First-principles data

Calculations on Ir$_{5}$In$_{6}$ in Immm, No. 71 with r2SCAN yield a unscreened plasma energy of free electrons of 4.12 eV, a least unscreened plasma energy over polarisations of 3.06 eV, a lowest plasmon of 13.07 eV, a plasmonic quality −ε1/ε2 at 633 nm of 0.29, a sunlight absorbed by an opaque piece of 44 % and a daylight through a 10 nm film of 32 %.
With r2SCAN, we obtain for Hf2NbNi in P4/mmm a unscreened plasma energy of free electrons of 4.70 eV, a least unscreened plasma energy over polarisations of 3.37 eV, a lowest plasmon of 18.63 eV, a plasmonic quality −ε1/ε2 at 633 nm of 0.63, a sunlight absorbed by an opaque piece of 33 % and a daylight through a 10 nm film of 26 %.